Calculated properties

When the polar Pca2₁ phase of Hf0.5Zr0.5O2 with 6.25 cat.% Gd and compensating vacancies on 1.56% of O sites (uniform cation-plane-crossing switching path through Pbcm (oxygen crosses), (111) film, ε_biax = -2%, one quasirandom Hf15Zr15Gd2O63 cell) is calculated with r²SCAN+rVV10 (remark: not checked against measurements), the transition-state energy for polarization switching, relative to the initial polar state is 128.4 meV per formula unit, the total energy change on polarization reversal with the dopant configuration frozen is 9.2 meV per formula unit, the spontaneous polarisation along c, taken as half the switched charge is 64.4 μC/cm² and the out-of-plane spontaneous polarisation is 38.4 μC/cm².

When an O atom (neighbours Zn at 2.02 Å (which has 4 O), In at 2.11 Å (6 O), In at 2.14 Å (6 O), In at 2.19 Å (6 O)) in amorphous InZnO_x (In/Zn = 1/1) (pristine structure from quench run 3, 1 eV line broadening, absolute energy scale set by the measured peak of ZnO) is calculated with LAK with a full core hole on r²SCAN geometries (remark: not checked against measurements; a learned potential made the glass), the X-ray absorption cross section at the single peak of the oxygen K edge is 0.93 Mb.

When the TiC(100)-supported Au_6 cluster (bare support) (unreacted adsorbed state) is calculated with r²SCAN+rVV10 (remark: this method missed its lab check), the energy of the heaped or upright form less the flat-lying form is -0.67 eV.

We ran r2SCAN on a Ga atom (bonded to 4 O; 3.93 Å from the defect) at an O vacancy holding one H (charge -1; as H on metal; the missing O was bonded to 2 In and 1 Zn; nearest metals Zn at 1.7 Å, In at 1.7 Å, In at 2.3 Å, Zn at 3.2 Å and In at 3.3 Å) in amorphous InGaZnO4 of low density (5.53 g/cm³) (remark: not checked against measurements; a learned potential made the glass; metals trap two of the electrons, and in HSE06 such forms are almost never as stable as charge +1; without the cell's charged background, about 0.2 eV higher per unit of positive charge; with the core hole its sign may differ) and found that its initial-state ΔBE(Ga 1s) vs. the Ga mean in the defect-free film is 0.16 eV and its initial-state chemical shift of the Ga 1s XPS binding energy from the same atom's defect-free value is -0.18 eV.

We ran HSE06 on a Cu dopant on a Zr site (Cu_Zr) in ferroelectric orthorhombic ZrO2 (remark: less sure for a partly filled d or f shell; the carriers may be the host's own; a charge may not be stable; the host's gap may be too narrow; this method missed its lab check) and found that its trap level Et − Ev (4+/3+) is 0.61 eV and its trap depth Ec − Et (4+/3+) is 4.92 eV.

When the reaction O-H* + AlMe2(OiPr) → O-AlMe(OiPr)* + CH4 (AlMe2(OiPr) = isopropoxodimethylaluminium) at a full inhibitor layer of (dimethylamino)trimethylsilane (bound by SiMe3(NMe2) + H* → SiC3H9* + C2H7N; 2.7 per nm²) on OH-terminated amorphous Al2O3 (7.2 OH nm⁻²) (1.11 nm² of surface per supercell) is calculated with r²SCAN+rVV10 (remark: one patch of a glass that a learned potential made; the slab has a lower form), the qB(reacting O, TS) from Bader charge analysis is -1.59 e, the qB(reacting H, TS) from Bader charge analysis is 0.49 e, the qB(reacting Al, TS) from Bader charge analysis is 2.48 e and the qB(reacting C, TS) from Bader charge analysis is -0.68 e.

When an O vacancy near the interface of amorphous SiO2 on amorphous InGaZnO4 (model 2) (4.2 Å into the amorphous InGaZnO4 from interface 1, at a site bonded to 3 Ga) is calculated with r2SCAN (remark: one site in one model; includes a wider rearrangement of the stack; not converged with the cell's size; a lower structure may be missing; the same calculation in HSE06 missed its lab check), the disproportionation energy U_eff for 2 D^q → D^(q+1) + D^(q−1), q = +1 is -1.15 eV.

When the reaction N-H* + Ru(C6H6)(chd) → N-Ru(chd)(C6H6·H)* (Ru(C6H6)(chd) = (benzene)(1,3-cyclohexadiene)ruthenium) on amorphous Si3N4 with 4.3 NH2 and 4.3 NH per nm² (1.16 nm² cell, gas at 10 Pa) is calculated with transition-state theory on ωB97M-V//r²SCAN+rVV10 (remark: r2SCAN+rVV10 missed its lab check on sticking probabilities; a lower path may exist; its edge-sharing tetrahedra may be unusually reactive; one patch of a glass that a learned potential made; the slab has a lower form; with estimated vibrations), the log10 of the rate constant from the adsorbed state in s⁻¹ at 250 °C is -7.8.